Simulation summary

r2SCAN meta-GGA gives an O atom (bonded to 3 In; 3.98 Å from the defect) at interstitial H (charge -1; as a hydroxyl; nearest metals In at 2.4 Å, In at 2.4 Å, In at 2.5 Å, In at 2.9 Å and Ga at 3.0 Å) in amorphous In-Ga-Zn oxide (In:Ga:Zn = 4:1:1) (remark: not checked against measurements; a learned potential made the glass; metals trap two of the electrons, and in HSE06 such forms are almost never as stable as charge +1; includes a lasting rearrangement of the glass; without the cell's charged background, about 0.2 eV higher per unit of positive charge; with the core hole its sign may differ) an O 1s BE shift (initial state only) vs. mean O BE of the defect-free film of -0.51 eV and an initial-state oxygen 1s core-electron binding energy minus that of the same atom without the defect of -0.05 eV.
transition-state theory on HSE06-D3(BJ)//r2SCAN+rVV10 with a ωB97M-V cluster correction gives the reaction SiF4(g) → SiF3* + F* (dissociative adsorption) at two bonded surface atoms (bare Si and bare Si) on otherwise hydrogen-terminated Si(110) surface (computational cell spanning 1.25 nm^2) (remark: r2SCAN+rVV10 missed its lab check on barriers) a log10 of the reaction rate per free site (s⁻¹) from the gas phase at 1 Torr and 400 °C of -0.1, a log10 of the reaction rate per free site (s⁻¹) from the gas phase at 1 Torr and 600 °C of 0.5, a log10 of the reaction rate per free site (s⁻¹) from the gas phase at 1 Torr and 800 °C of 0.8, a log10 of the reaction rate per free site (s⁻¹) from the gas phase at 1 Torr and 1000 °C of 1.1, a log10 k for the surface reaction of the adsorbed reactant (k in s⁻¹, 400 °C) of 8.0 and a log10 k for the surface reaction of the adsorbed reactant (k in s⁻¹, 600 °C) of 8.8.
optB88-vdW//rev-vdW-DF2 gives the dissociation of adsorbed SiH<sub>2</sub>Br<sub>2</sub> into adsorbed SiHBr<sub>2</sub> and H on Mo(110) (remark: the same calculation in rev-vdW-DF2 missed its lab check; it probably has a faster way to split; the saddle is mainly another motion than the bond's breaking; further bonds break past the saddle) an activation energy from the adsorbed reactant of 0.09 eV and a transition-state energy relative to the gas-phase reactant of -2.49 eV.
B2GP-PLYP-D3(BJ)//ωB97X-D3(BJ) gives gaseous Nb(O)Me (name: methyloxoniobium) (remark: the singlet is spin-contaminated, so the true gap is probably about twice this) a singlet energy relative to the triplet (without ZPE) of 0.24 eV.
PBEsol on r2SCAN+rVV10 geometries predicts that perovskite SrTiO3 with 1 Ba for Sr in 8 formula units (stress-free, space group R3m, pseudocubic axes a ≤ b ≤ c) (remark: this method missed its lab check) has an optical dielectric constant along the a axis of 6.24, a bb component of the electronic dielectric tensor of 6.24 and an ε<sub>∞</sub> (E ∥ c) of 6.24.
vdW-DF2 gives TaF<sub>5</sub> adsorbed on the clean NiSi(010) surface, indexed in the Pnma setting with b shortest (molecular adsorption, coverage 0.89 nm⁻²) (remark: partly dissociated, with a bond stretched by over 18%; the thin slab distorts; at best metastable, as a reacted form is lower in r2SCAN+rVV10) a shortest bond length between an Ta atom of the adsorbate and an Ni atom of the surface of 2.71 angstrom.
RPBE predicts that interstitial C diffusion in cubic Fe (Im-3m) (spin-polarized, FM order) (remark: this method missed its lab check on diffusivities) has a migration energy for three-dimensional diffusion excluding zero-point energy of 0.90 eV and an activation barrier for 3D migration including zero-point vibrational energy of 0.87 eV.
r2SCAN+rVV10 predicts that N<sub>2</sub>O(ads) on dehydrated amorphous SiO<sub>2</sub>, 1.4 free OH per 100 Å², strained Si exposed (molecular adsorption, coverage 0.69 nm⁻²) (remark: this method missed its lab check; one small patch, and a learned potential made the glass; the surface is metastable, as it has a lower form) has an adsorption energy, negative when adsorption is favourable of -0.35 eV.
HSE06 hybrid DFT gives m-ZrO<sub>2</sub> (space group P21/c) with substitutional La at 3.12% and Y at 3.12% of cation sites plus charge-compensating vacancies at 1.56% of O sites (cell and ions relaxed to zero stress, single Zr<sub>30</sub>LaYO<sub>63</sub> SQS cell) (remark: not checked against measurements) a calculated band gap E<sub>g</sub> (counting any defect levels) of 5.05 eV.
PW6B95-D3(BJ)//ωB97X-D3(BJ) gives a ligand-exchange intermediate for AlF<sub>3</sub>(g) + Al(CH<sub>3</sub>)<sub>3</sub>(g) → Al(CH<sub>3</sub>)F<sub>2</sub>(g) + Al(CH<sub>3</sub>)<sub>2</sub>F(g) (singlet, with both the reactant and the product bonds) (remark: not checked against measurements) an enthalpy relative to the separated reactants at 298 K of -166.0 kJ/mol.
DFT (PBEsol) predicts that Ga on Al's site in Al (Fm-3m) (remark: this method missed its lab check) has an isotropic elastic dipole (positive for lattice expansion) of 0.4 eV.
RPBE gives boron at the (11-24)[1-100] symmetric tilt grain boundary in hcp ruthenium (A = 0.65 nm² per solute) (remark: only its sign in r2SCAN was checked against measurements) a solute-induced change in the work of separation per solute atom in the Rice-Wang model, lowest-energy site on either fracture surface (negative = embrittling) of 0.41 eV.
scalar-relativistic ωB97M-V gives an isolated pair of neutral Y and Hg atoms (lowest electronic state found, relative to the separate atoms) (remark: not checked against measurements) an energy relative to the separated atoms at R = 1.4 Å of 50.84 eV, an energy relative to the separated atoms at R = 1.5 Å of 34.88 eV, an energy relative to the separated atoms at R = 1.6 Å of 24.20 eV, an energy relative to the separated atoms at R = 1.8 Å of 11.93 eV, an energy relative to the separated atoms at R = 2 Å of 5.973 eV and an energy relative to the separated atoms at R = 2.2 Å of 2.870 eV.
r2SCAN meta-GGA predicts that an isolated [100] nanowire with a diameter of 0.75 nm, made of cubic Cu (Fm-3m) (14 atoms/cell) (remark: not checked against measurements) has an energy per atom relative to the bulk crystal at 0 K of 0.749 eV per atom and an energy relative to bulk, normalised to the nominal surface area (T = 0 K) of 1.98 J/m².
ωB97M-V//ωB97X-D3(BJ) predicts that the gas-phase dissociation Co(O2CH)2⁺ → Co(O2CH) + O2CH⁺ (rearranged) (remark: not checked against measurements) has a reaction energy for dissociation at 0 K of 2.66 eV.
DLPNO-CCSD(T)/CBS//B3LYP-D4 plus ωB97M-V/SMD solvation with no outer waters gives the reaction [Ga(H<sub>2</sub>O)<sub>6</sub>]³⁺ + C<sub>4</sub>H<sub>5</sub>NO<sub>4</sub>²⁻ ⇌ [Ga(C<sub>4</sub>H<sub>5</sub>NO<sub>4</sub>)(H<sub>2</sub>O)<sub>3</sub>]⁺ + 3 H<sub>2</sub>O in aqueous solution (ligand, in any protonation state: iminodiacetate) (remark: the same calculation in ωB97M-V/SMD missed its lab check; the method's mean absolute error on like measurements is 9.5 log units) a log10 of the complex formation constant at 25 °C of 38.1.
ωB97X-D3(BJ) gives gaseous SnHI⁻ (doublet, anion of: hydridoiodotin) a charge on the Sn atom from Hirshfeld population analysis (HPA) of -0.35 e, a charge on the H atom from Hirshfeld population analysis (HPA) of -0.19 e, a charge on the I atom from Hirshfeld population analysis (HPA) of -0.46 e, a net Hirshfeld spin population at the Sn site of 0.90, a net Hirshfeld spin population at the H site of 0.03 and a net Hirshfeld spin population at the I site of 0.07.
r2SCAN on HSE06 geometries gives a vacancy of Si next to interstitial O in 4H-SiC (P63mc) (4H polytype, charge +1, spin 1/2, on the hexagonal site of Si, about Cs symmetry, nucleus: O with 3 C at 1.65 to 1.66 Å, part of the defect, 2.6 Å from the atom with the most spin) (remark: a lower, rearranged state exists) an eQV_zz/h at the ¹⁷O nucleus of 14.6 MHz and a ∫(ρ↑ − ρ↓) dV over the atom's Voronoi cell of 0.043 electrons.
HSE06 hybrid DFT gives La replacing Zr (La<sub>Zr</sub>) in monoclinic ordered Hf<sub>0.5</sub>Zr<sub>0.5</sub>O<sub>2</sub> (Pc) (chemically ordered alloy, most stable configuration at every charge state) (remark: not checked against measurements) a lowest principal value of the defect elastic dipole, q = -1, Fermi energy at the valence-band maximum (expansion positive) of 14.2 eV, an intermediate principal value of the elastic dipole tensor (positive = expansive) for charge state -1, Fermi level at the VBM of 18.4 eV and a P<sub>1</sub> in the -1 charge state for E<sub>F</sub> = E<sub>v</sub> (elastic dipole principal values ordered P<sub>1</sub> ≥ P<sub>2</sub> ≥ P<sub>3</sub>, positive for dilatation of the crystal) of 24.6 eV.
r2SCAN meta-GGA predicts that V_O + N near the interface of a-Al<sub>2</sub>O<sub>3</sub> on bixbyite In<sub>2</sub>O<sub>3</sub>(001) (4.7 Å inside the bixbyite In<sub>2</sub>O<sub>3</sub> layer, measured from interface 1) (remark: one site in one model; the same calculation in HSE06 missed its lab check) has an ε(+2/0) above E<sub>V</sub> of bixbyite In<sub>2</sub>O<sub>3</sub> of 0.35 eV and an ε(0/-1) above E<sub>V</sub> of bixbyite In<sub>2</sub>O<sub>3</sub> of 1.25 eV.
rev-vdW-DF2 gives an adlayer of CH2CHCH2 on Si-terminated PtSi(011) (axes b < a < c) (1.58 nm² cell) (remark: the surface itself rearranges; a forced packing, past saturation) a work function of the adsorbate-covered surface at 8.2 per nm² of 4.03 eV, a q<sub>Bader</sub> per adsorbate (average, 8.2 nm⁻²) of -0.51 e, a work function of the adsorbate-covered surface at 8.9 per nm² of 3.86 eV and a q<sub>Bader</sub> per adsorbate (average, 8.9 nm⁻²) of -0.49 e.
HSE06 on r2SCAN geometries gives a Ga atom (bonded to 4 O at 1.83 to 1.88 Å) (the higher in coupling of 2 such) in amorphous In-Ga-Zn oxide (In:Ga:Zn = 1:2:1) (defect-free, quenched sample 4) (remark: such values missed their lab check; a learned potential made the glass) a C_Q(⁷¹Ga) of 15.1 MHz.
B3LYP-D4/C-PCM predicts that the first transition state in the aqueous cleavage of the Si-N bond of SiF-NH at a corner of the cage Si4(NH)6, whose other corners bear H (a cluster model of silicon nitride) by H3PO4 (3 further explicit waters, etchant at 1 mol/L, associative path; at this point: Si-O forms) has a d(Si–N) for the bond to the leaving group of 1.700 angstrom, an imag. freq. (abs. value) of 58 cm-1, a forming Si–O bond distance of 2.609 angstrom and an angle between the forming bond and the leaving-group bond of 83 °.
B3LYP-D4/C-PCM gives the aqueous cleavage of the Si-O bond of Si(C(CH3)3)(OH)2-OSiH3 (a cluster model of a low-k film or a silane's monolayer) by F⁻ (3 further explicit waters, etchant at 1 mol/L, associative path) (remark: this method missed its lab check) an increase in Gibbs energy at 25 °C across the pair of points setting the barrier in ωB97M-V of 102.5 kJ/mol.